DFT results

According to r2SCAN with HSE06 band edges, a chlorine atom occupying an oxygen lattice site (Cl_O) in hexagonal perovskite Ba5Ta4O15 (6i site, fractional coordinates 0.16, 0.84, 0.39, growth regime where this defect forms most readily) (remark: further charges may be stable) has a formation energy with Fermi level at valence band top (charge +1) of -1.96 eV. According to r2SCAN, the 197Au Mössbauer spectrum of AuInS (P21/c) has a quadrupole splitting (Au) of 3.79 mm/s, a field gradient Vzz (Au) of 35.0 ×10²¹ V/m² and a field gradient's asymmetry (Au) of 0.37. At the r2SCAN level, Li1 S2 Sb1 (C2/c, #15) shows a rms displacement along one axis at 0 K (Li) of 0.128 Å, a rms displacement along one axis at 0 K (Sb) of 0.044 Å and a rms displacement along one axis at 0 K (S) of 0.063 Å. According to r2SCAN+U, Cr1 O4 Sr2 (Cmce, #64) has a formation energy of -2.80 eV per atom. According to r2SCAN + spin-orbit coupling, Fe1 Ru2 Si1 (P4/mmm, #123) has an orbital moments (spins along a, Fe) of 0.057 μB. According to HSE06, Bi2 Cs3 Pm1 Te6 (C2/m, #12) (remark: 4f levels left out) has a calculated band gap with spin-orbit coupling of 1.57 eV and a calculated least direct gap with spin-orbit coupling of 1.71 eV. At the r2SCAN with HSE06 band edges level, Mn on Nb's site in SrNb2O6 (P21/c) (site 4e at 0.01 0.53 0.14, in the growth that favours it most) shows a formation energy with Fermi level at valence band top (charge +2) of -0.25 eV, a formation energy with Fermi level at valence band top (charge +1) of 0.66 eV, a formation energy with Fermi level at valence band top (charge 0) of 1.90 eV, a formation energy with Fermi level at valence band top (charge -1) of 3.31 eV, a formation energy with Fermi level at valence band top (charge -2) of 6.59 eV and a formation energy with Fermi level at valence band top (charge -3) of 10.30 eV. At the r2SCAN+rVV10 level, Cs6InS4 (P63mc) shows a magnetic moment of 0.00 μB per atom. According to r2SCAN with HSE06 band edges, Hf on Li's site in Li2HfO3 (C2/c) (site 4e at 0 0.24 0.25, in the growth that favours it most) (remark: further charges may be stable) has a formation energy with Fermi level in mid gap of -3.20 eV. According to r2SCAN, Sr2PtSn3 (Fmmm) has a field gradient Vzz (Pt) of 21.6 ×10²¹ V/m² and a field gradient's asymmetry (Pt) of 0.07. According to r2SCAN, the 193Ir Mössbauer spectrum of Ni3IrCu2 (Fddd) has a quadrupole splitting (Ir) of 0.34 mm/s, a field gradient Vzz (Ir) of 1.95 ×10²¹ V/m² and a field gradient's asymmetry (Ir) of 0.97. According to r2SCAN + spin-orbit coupling, CaMnN2 (Pnma) has a magnetic anisotropy constant of 0.16 MJ/m³ and a magnetic anisotropy energy of 0.050 meV per magnetic atom.